Simulation summary

* TiSiN$_{2}$O (010) (space group Cc), 8.7 Å film: HSE06 EA 3.0 eV
* ZrS$_{2}$ (space group P-3m1), atomically thin sheet, 2 layers: r2SCAN EA 5.4 eV
* 4H-ZnS (11-20) (space group P6$_{3}$mc), 5.7 Å film: r2SCAN EA 3.2 eV [lab value: ZnS (cubic, F-43m): electron affinity 3.9 eV (298 K)]
* SrPbF$_{4}$ (11-20) (space group R-3m), 6.3 Å film: HSE06@PBE EA 1.3 eV
* ordered Mg$_{0.25}$Cd$_{0.25}$Zn$_{0.5}$S (11-20) (space group P3m1), 5.9 Å film: PBEsol EA 3.6 eV
* CsCdBr3 (space group P63/mmc), (10-10) surface, 13.2 Å film: r2SCAN EA 2.4 eV
* SnO$_{2}$ (0001) (space group P3$_{1}$21), 12.5 Å film: PBEsol EA 5.8 eV [lab value: SnO2 (P42/mnm): electron affinity 4.8 eV]
* Bi2Te2Se, neutral Te-on-Se antisite in a sheet, under -1% of biaxial strain in its plane, 35-atom cell: HSE06 EA 4.2 eV
* galena (PbS) (space group Fm-3m), (110) surface, 10.6 Å film: HSE06 EA 4.1 eV [lab value: PbS (Fm-3m): electron affinity 4.6 eV (300 K)]
* BAl$_{2}$P$_{2}$As (100) (space group Imm2), 3.7 Å film: PBE+D3(BJ) EA 3.9 eV
* Mg$_{2}$AsCl (11-20) (space group R3m), 6.5 Å film: LAK EA 3.7 eV
* KNO$_{3}$ phase IV (010) (space group Pnma), 5.3 Å film: LDA EA 2.9 eV
* Sn2GePb (space group P3m1), (11-20) surface, 4.6 Å film: PBE EA 4.1 eV
* Rh2O3(II)-type Al$_{2}$O$_{3}$ (010), 7.2 Å film: optB88-vdW EA 4.3 eV [lab value: Al2O3 (phase not stated): electron affinity 1.35 eV]
* BaGa$_{2}$As$_{2}$ (010) (space group P2$_{1}$/c), 15.2 Å film: PBE0@PBE EA 3.1 eV
* ordered Ga$_{0.5}$Al$_{0.5}$N (010) (space group Cm), 6.3 Å film: PBE EA 3.6 eV